When the reaction MoCl5 → MoCl4* + Cl* at a full inhibitor layer of butanethiol (bound by BuSH → C4H9S* + ½ H2; 5.0 per nm²), less one molecule per cell, on Mo(110) with a (2×1) array of threefold-coordinated O adatoms at a coverage of 0.5 ML (supercell area 1.82 nm², p_gas = 10 Pa) is calculated with transition-state theory on r2SCAN+rVV10 (remark: not checked against measurements; an unconfirmed saddle; each molecule is taken to wait as the bound ion; the adsorbed precursor is ionized, so this holds only at about one per cell; the reference layer relaxed to a lower form; with estimated vibrations), the Arrhenius activation energy of the reaction from the adsorbed state at 400 °C is 0.21 eV, the log10 of the forward prefactor in s⁻¹ at 400 °C, with the adsorbed state as the initial state is 12.3, the log10(k/s⁻¹) from the adsorbed state at 400 °C is 10.8 and the log₁₀ of the forward reaction rate per surface site (s⁻¹) at 400 °C, back reaction ignored is 4.1.
When the reaction O-H* + MoO2Cl2 → O-MoO2Cl* + HCl at a full inhibitor layer of (dimethylamino)dimethyl(octyl)silane (bound by SiMe2(nOct)(NMe2) + H* → SiC10H23* + C2H7N; 2.7 per nm²), less one molecule per cell, on amorphous Al2O3 with 7.2 OH per nm² (1.11 nm² cell, gas at 10 Pa) is calculated with transition-state theory on rev-vdW-DF2//r2SCAN+rVV10 (remark: not checked against measurements; from a constrained structure, not a true saddle; one patch of a glass that a learned potential made; the separated products may be too high; the slab has a lower form; the top may be a constrained point on the way into the layer; with estimated vibrations), the log10 of the net turnover frequency in s⁻¹ at 250 °C, neglecting competing reactions is -1.1, the log10 of the net turnover frequency in s⁻¹ at 400 °C, neglecting competing reactions is -1.4 and the log10 of the net turnover frequency in s⁻¹ at 550 °C, neglecting competing reactions is -1.5.
We ran optB88-vdW//r2SCAN+rVV10 on the reaction C3H7O* → C3H7* + O* at a full inhibitor layer of isopropanol (bound by iPrOH → C3H7O* + ½ H2; 3.4 per nm²) on bare copper(111) (1.48 nm² supercell) (remark: r2SCAN+rVV10 missed its lab check on layers' densities and losses) and found that its reaction barrier is 1.80 eV.
We ran transition-state theory on r2SCAN+rVV10 on the reaction HfCl4 → HfCl3* + Cl* at a full inhibitor layer of 1-octanethiol (bound by OctSH → C8H17S* + ½ H2; 5.7 per nm²) on bare Ru(0001) (1.57 nm² cell, gas at 10 Pa) (remark: not checked against measurements; from a constrained structure, not a true saddle; the top may be a constrained point on the way into the layer; with estimated vibrations) and found that its log10 of the forward prefactor in s⁻¹ at 250 °C, with the adsorbed state as the initial state is 12.4 and its log10(k/s⁻¹) from the adsorbed state at 250 °C is -17.3.
When the reaction aniline → C6H6N* + H* (by C-H scission) on bare CoSi2(111) slab with a Si-Co-Si top trilayer (supercell area 1.10 nm², p_gas = 10 Pa) is calculated with transition-state theory on rev-vdW-DF2//r2SCAN+rVV10 (remark: this method missed its lab check on sticking probabilities), the Arrhenius activation energy of the reaction from the adsorbed state at 250 °C is 0.76 eV, the log10(k/s⁻¹) from the adsorbed state at 250 °C is 4.8, the log10 of the backward rate constant (s⁻¹) at 250 °C is 8.1 and the decadic logarithm of the reaction probability per incident molecule at 250 °C is -4.2.
We ran optB88-vdW//r2SCAN+rVV10 on the reaction F* + MoOCl4 → MoOFCl4* (bound by one of its O in the place of that F) on fluorine-functionalized amorphous SiO2 at a coverage of 4.1 F/nm² (1.45 nm² supercell) (remark: r2SCAN+rVV10 missed its lab check on barriers; one patch of a glass that a learned potential made; the slab has a lower form) and found that its energy barrier with respect to the adsorbed state is 1.48 eV and its transition-state energy referenced to the reactants at infinite separation is 0.62 eV.
We ran rev-vdW-DF2//r2SCAN+rVV10 on the reaction RuCpEt(CO)2 → Ru(C5H5)Et(CO)* + CO* (RuCpEt(CO)2 = dicarbonyl(cyclopentadienyl)(ethyl)ruthenium) at a full inhibitor layer of bis(dimethylamino)dimethylsilane (bound by SiMe2(NMe2)2 → SiC4H12N* + C2H6N*; 1.1 per nm²) on clean TiN(100) surface (1.78 nm² supercell) (remark: not checked against measurements; from a constrained structure, not a true saddle; its electronic state is in doubt) and found that its energy barrier with respect to the adsorbed state is 1.46 eV.
We ran optB88-vdW//r2SCAN+rVV10 on H2 adsorbed on a-Ta2O5 with 4.7 OH nm⁻², bearing O-Ru(C5H5)* from O-H* + RuCp2 → O-Ru(C5H5)* + CpH (1.27 nm² supercell) (remark: not checked against measurements; a bond of the adsorbed molecule is much longer than in the gas; one patch of a glass that a learned potential made; the reference surface relaxed to a lower form; the slab has a lower form) and found that its E_ads of the molecule (negative = bound) is -0.37 eV.
We ran optB88-vdW//r2SCAN+rVV10 on the reaction MoO2(acac)2 → C10H13MoO6* + H* (by C-H scission; MoO2(acac)2 = bis(acetylacetonato)dioxomolybdenum) at a full inhibitor layer of acetylacetone (enol) (bound by Hacac → C5H7O2* + ½ H2; 2.7 per nm²) on bare tungsten(110) (1.48 nm² supercell) (remark: not checked against measurements) and found that its transition-state energy referenced to the reactants at infinite separation is 0.52 eV, its energy barrier with respect to the adsorbed state is 1.59 eV, its ΔE‡ shift of the TS level by the inhibitor (inhibited − uninhibited, best site on each) is 5.70 eV and its reaction energy before product desorption, relative to the separated reactants is 0.19 eV.
We ran transition-state theory on rev-vdW-DF2//r2SCAN+rVV10 on MoO2Cl2 adsorbed on a full inhibitor layer of (dimethylamino)trimethylsilane (bound by SiMe3(NMe2) → SiC5H14N* + ½ H2; 2.0 per nm²), less one molecule per cell, on bare Rh(111) (0.99 nm² cell) (remark: not checked against measurements; its electronic state is in doubt; r2SCAN+rVV10's magnetism here may be an artefact; with estimated vibrations) and found that its k_B T² d ln k_des/dT for molecular desorption at 400 °C is 2.18 eV, its common logarithm of k_des in s⁻¹ for the molecularly adsorbed species leaving intact at 250 °C is -4.0, its common logarithm of k_des in s⁻¹ for the molecularly adsorbed species leaving intact at 400 °C is 0.7 and its common logarithm of k_des in s⁻¹ for the molecularly adsorbed species leaving intact at 550 °C is 3.7.
When tetrakis(dimethylamido)molybdenum adsorbed on OH-terminated disordered RuO2 layer on Ru(0001) at 3.8 OH/nm², modelling native ruthenium oxide (1.57 nm² supercell) is calculated with optB88-vdW//r2SCAN+rVV10 (remark: not checked against measurements; includes a change of the surface's moments; includes a rearrangement of the surface; its electronic state is in doubt; one patch of a glass that a learned potential made), the E_ads of the molecule (negative = bound) is -3.50 eV.
When the initial uptake of Si3H8 with no inhibitor on Si(110) surface with a single H on each top-layer Si atom versus an amorphous SiO2 surface with 4.1 OH per nm² (at 10 Pa precursor) is calculated with transition-state theory on ωB97M-V//r2SCAN+rVV10 (no better than guessing on published processes) (remark: r2SCAN+rVV10 missed its lab check on sticking probabilities; first steps on ideal surfaces, not a film's selectivity; one patch of a glass that a learned potential made; the slab has a lower form; this approach missed its lab check on selectivity), the log10 of the uptake rate on Si(110):H relative to that on SiO2, 400 °C is -8.6, the log10 of the uptake rate on Si(110):H relative to that on SiO2, 500 °C is -7.4 and the log10 of the uptake rate on Si(110):H relative to that on SiO2, 600 °C is -6.5.
When the reaction Mo(NtBu)2(NMe2)* + H2 → MoH(NtBu)2* + HNMe2 on hydroxylated monoclinic ZrO2(-111), with 4.5 bridging OH per nm², carrying the product of O-H* + Mo(NtBu)2(NMe2)2 → O-Mo(NtBu)2(NMe2)* + HNMe2 (1.33 nm² cell, gas at 10 Pa) is calculated with transition-state theory on rev-vdW-DF2//r2SCAN+rVV10 (remark: not checked against measurements), the log10 of the net turnover frequency in s⁻¹ at 150 °C, neglecting competing reactions is -16.9, the log10 of the net turnover frequency in s⁻¹ at 250 °C, neglecting competing reactions is -13.2, the log10 of the net turnover frequency in s⁻¹ at 350 °C, neglecting competing reactions is -10.6 and the log10 of the net turnover frequency in s⁻¹ at 450 °C, neglecting competing reactions is -8.8.
We ran RPBE//r2SCAN+rVV10 on the reaction HfCp(NMe2)3 → C11H22HfN3* + H* (by C-H scission; HfCp(NMe2)3 = (cyclopentadienyl)tris(dimethylamido)hafnium) on bare Pt(111) (1.07 nm² cell) (remark: r2SCAN+rVV10 missed its lab check on barriers; its electronic state is in doubt) and found that its energy barrier with respect to the adsorbed state is 1.03 eV and its transition-state energy referenced to the reactants at infinite separation is 1.93 eV.
We ran r2SCAN+rVV10 on the reaction Mo(CO)6 → Mo(CO)5* + CO on OH-terminated monoclinic HfO2(-111) (2.3 terminal and 2.3 bridging OH nm⁻²) (1.31 nm² supercell) and found that its Mo–O separation at the saddle point for the bond that forms is 2.75 Å, its d_TS(Mo–C) of the bond cleaved in the reaction is 2.82 Å, its lower bound on the magnitude of the imaginary vibrational frequency at the transition state is 127 cm^-1 and its ΔZPE‡ relative to the separated reactants is -0.02 eV.
When the initial uptake of tetrakis(ethylmethylamido)hafnium with no inhibitor on bare cubic TaN(100), distorted versus amorphous SiO2 with 4.1 OH per nm² (precursor at 10 Pa) is calculated with transition-state theory on optB88-vdW//r2SCAN+rVV10 (no better than guessing on published processes) (remark: r2SCAN+rVV10 missed its lab check on sticking probabilities; first steps on ideal surfaces, not a film's selectivity; one patch of a glass that a learned potential made; the slab has a lower form; this approach missed its lab check on selectivity; uptake on SiO2 may be too high; uptake on TaN(100) may be too high), the log10 of the uptake rate on TaN(100) over that on SiO2 at 150 °C is 0.0, the log10 of the uptake rate on TaN(100) over that on SiO2 at 250 °C is 0.0 and the log10 of the uptake rate on TaN(100) over that on SiO2 at 350 °C is 0.0.
When the reaction Si-H* + MoO2Cl2 → Si-Cl* + MoHO2Cl on H-capped silicon (100)-(2×1) surface, one H on each atom of the dimers (supercell area 1.18 nm², p_gas = 10 Pa) is calculated with transition-state theory on r2SCAN+rVV10 (remark: this method missed its lab check on sticking probabilities; a lower, reacted state exists), the Arrhenius activation energy of the reaction from the adsorbed state at 250 °C is 0.99 eV, the log10 of the forward prefactor in s⁻¹ at 250 °C, with the adsorbed state as the initial state is 12.1, the log10(k/s⁻¹) from the adsorbed state at 250 °C is 2.6, the log10 of the backward rate constant (s⁻¹) at 250 °C is 7.4 and the decadic logarithm of the reaction probability per incident molecule at 250 °C is -10.8.
When the reaction Cl* + MoF6 → F* + MoF5Cl on (0001) surface of β-Si3N4 bearing 6.0 chlorine atoms and 6.0 NH groups per square nanometer (1.50 nm² supercell) is calculated with rev-vdW-DF2//r2SCAN+rVV10 (remark: r2SCAN+rVV10 missed its lab check on barriers), the energy barrier with respect to the adsorbed state is 1.75 eV and the transition-state energy referenced to the reactants at infinite separation is 1.56 eV.
When the reaction Ru(acac)2(CO)2 → C12H13O6Ru* + H* (by C-H scission; Ru(acac)2(CO)2 = bis(acetylacetonato)dicarbonylruthenium) on bare Co(0001) (1.47 nm² cell) is calculated with rev-vdW-DF2//r2SCAN+rVV10 (remark: r2SCAN+rVV10 missed its lab check on barriers; a higher saddle may lie on the way; an unconfirmed saddle; crowded by its periodic images; the adsorbed molecule has a nearly broken bond), the energy barrier with respect to the adsorbed state is 0.30 eV.
We ran transition-state theory on HSE06-D3(BJ)//r2SCAN+rVV10 on the reaction MoCl5 → MoCl4* + Cl* at a full inhibitor layer of acetic acid (bound by AcOH + OH* → C2H3O2* + H2O; 4.1 per nm²) on Mo native oxide, modeled as a-MoO3 with 4.1 OH/nm² (supercell area 1.46 nm², p_gas = 10 Pa) (remark: not checked against measurements; a product has no bond to the surface, and might desorb; a structure isn't fully relaxed; from a constrained structure, not a true saddle; its electronic state is in doubt; may be too low, as electrons probably enter the slab's coarsely sampled conduction band; one patch of a glass that a learned potential made; the product can fall back, so it assumes a further step that takes 1 s; the reference layer relaxed to a lower form; the top may be a constrained point on the way into the layer; with estimated vibrations) and found that its log10 of the net turnover frequency in s⁻¹ at 250 °C, neglecting competing reactions is -1.4, its log10 of the net turnover frequency in s⁻¹ at 400 °C, neglecting competing reactions is -4.1 and its log10 of the net turnover frequency in s⁻¹ at 550 °C, neglecting competing reactions is -5.8.
When the reaction O-H* + MoCl5 → O-MoCl4* + HCl at a full inhibitor layer of aniline (bound by aniline + OH* → C6H6N* + H2O; 3.3 per nm²) on hydroxylated hexagonal La2O3(0001), with 10.0 OH per nm² (1.20 nm² cell) is calculated with optB88-vdW//r2SCAN+rVV10 (remark: not checked against measurements; a surface atom is drawn up, over an unknown barrier; from a constrained structure, not a true saddle; the reference layer relaxed to a lower form; the slab has a lower form; the surface has many forms, and lower ones may exist; the true top may be higher), the transition-state energy referenced to the reactants at infinite separation is 0.13 eV and the ΔE‡ shift of the TS level by the inhibitor (inhibited − uninhibited, best site on each) is 3.61 eV.
When MoCl5 adsorbed on a full inhibitor layer of aniline (bound by aniline → C6H6N* + ½ H2; 2.4 per nm²), less one molecule per cell, on bare tantalum(110) (1.23 nm² supercell) is calculated with optB88-vdW//r2SCAN+rVV10 (remark: not checked against measurements), the E_ads of the molecule (negative = bound) is -6.61 eV.
When the reaction Ru(dmbd)(CO)3 → Ru(dmbd)(CO)2* + CO* (Ru(dmbd)(CO)3 = tricarbonyl(2,3-dimethylbutadiene)ruthenium) on bare Pnma-NiSi(010) (b < a, c) (supercell area 1.13 nm², p_gas = 10 Pa) is calculated with transition-state theory on r2SCAN+rVV10 (remark: this method missed its lab check on sticking probabilities; a lower, reacted state exists; includes a rearrangement of the surface; the slab has a lower form), the Arrhenius activation energy of the reaction from the adsorbed state at 250 °C is 0.53 eV, the log10 of the forward prefactor in s⁻¹ at 250 °C, with the adsorbed state as the initial state is 15.4, the log10(k/s⁻¹) from the adsorbed state at 250 °C is 10.3 and the log₁₀ of the forward reaction rate per surface site (s⁻¹) at 250 °C, back reaction ignored is 4.1.
When tetraisopropoxohafnium adsorbed on pristine cubic TaN(100), distorted (1.54 nm² supercell) is calculated with r2SCAN+rVV10 (remark: the ideal slab's distortion is peculiar to this cell), the shift in the slab cell's dipole moment caused by adsorption (positive end towards vacuum counted as positive) is 0.50 e Å, the work function change upon adsorption is -0.74 eV, the ZPE correction to the adsorption energy is 0.05 eV and the harmonic adsorption entropy at 250 °C and 1 bar is -294 J/(mol K).